hydroxylated monoclinic HfO2(001) surface (7.6 bridging OH/nm²), surface Hf atom (bonded to 5 O, and to F of the adsorbate; 1.3 Å below the adsorbate-free surface's top heavy atom) beside reacted NF3 (split into NO (with O from the slab, on O) and 3 × F (on Hf)), coverage 0.95 × 10¹⁴ cm⁻² | PBEsol ΔSCF on r2SCAN+rVV10 geometries (remark: its lab check passed, but had no case like this; its calibration, in a metal, may not carry over; other products may be lower; less sure for a transition metal in a compound) | Hf 4f7/2 binding energy (referenced to the vacuum level of the adsorbate-free surface, calibrated to one measured line): 21.05 eV